DFT (PBEsol) run on GeInSbSe4 [#119], in the GeBiSbSe4 lattice (remark: doubtful) finished: electronic DOS in a window of about ±0.2 eV centered on the Fermi energy = 0.158 states/eV per atom